Simulation summary

HfNb3Si3Ge (space group Pm) by LAK → calculated electronic band gap 0.00 eV
Ga5AlSb6 (space group Cm) by PBEsol → calculated electronic band gap 0.16 eV
Pb2TiZrO6 (space group P4/mcc) by PBEsol → hole effective mass (harmonic mean over directions) 0.463 m_e
SnCdS2, two-dimensional structure, on the lattice of SnCdSe2 by PBEsol (remark: doubtful) → ionization potential (IP) 5.78 eV
AlBNAs (space group P-6m2), at 4.5 GPa by PBE+D3(BJ) → cell length a 3.233 Å, c-axis length 5.949 Å, mass density 3.908 g cm⁻³, avg. NN distance rNN 1.866 Å, minimum distance from As to its nearest neighbors 1.866 Å, longest As–neighbour distance in the first coordination sphere 1.866 Å
ordered Sr0.5Ca0.5RuO3 (space group I-42m), +2.4% biaxial strain in the (001) plane, other dimensions held by MACE-MPA-0 (machine-learned potential) → ΔE vs. the undeformed cell 13.54 meV per atom, mean in-plane stress σ∥ (positive = tensile) 7.044 GPa
CoBr2, sheet by MS2 → largest single-site spin moment (m_max) 2.510 μB
CoTiF6 (space group Fm-3m), -4.5% biaxial strain in the (001) plane by MACE-MPA-0 (machine-learned potential) (remark: not the ground state) → ΔE vs. the undeformed cell 46.45 meV per atom, mean in-plane stress σ∥ (positive = tensile) -12.20 GPa
ZrMo2O8, two-dimensional structure, +1% biaxial strain in its plane by LDA → EA 5.80 eV
Ta4WN5 (space group P-6m2), -1% uniaxial strain along [0001] by LAK → average DOS within approximately ±0.2 eV of the Fermi level 0.205 states/eV per atom
HfNb3N4 (space group R-3m), at 2 GPa by PET-MAD-S 1.6 (machine-learned potential) → atomic volume 10.9 Å³/atom
Ba2Hf2N3F3 (space group P-4m2) by PET-MAD-S 1.6 (machine-learned potential) → E_f -2.61 eV atom⁻¹
Cu2ScGaO4 (space group P-3m1) by r²SCAN → calculated direct band gap 2.057 eV
BN (space group P63/mmc), started as NiAs type by r²SCAN (remark: doubtful: it includes the strain energy of another functional's geometry) → E_f 0.57 eV atom⁻¹ [experiment: BN (phase not stated): formation enthalpy -1.317 eV/atom (298 K)]
TaCdSe2 (space group P-6m2) by r²SCAN → frequency of the lowest Γ-point optical mode (negative values denote imaginary frequencies) 20.55 cm^-1
PbC (space group P-6m2) by r²SCAN → average DOS within approximately ±0.2 eV of the Fermi level 0.511 states/eV per atom, mean carrier speed at the Fermi energy 7.934 10⁵ m/s